compound	case	method	remark	Hf 4f7/2 core-electron binding energy (CEBE) from the adsorbate-free substrate's vacuum level on a scale anchored to one measured line [eV]
bare monoclinic HfO2(001)	surface Hf atom (bonded to 6 O; 0.8 Å below the adsorbate-free surface's top heavy atom) beside intact adsorbed acetic acid, coverage 0.95 per nm²	r2SCAN ΔSCF on r2SCAN+rVV10 geometries	its lab check passed, but had no case like this; the surface is metastable, as it has a lower form; its calibration, in a metal, may not carry over; at best metastable, as a reacted form is lower; a bond of the surface opens; less sure for a transition metal in a compound	22.28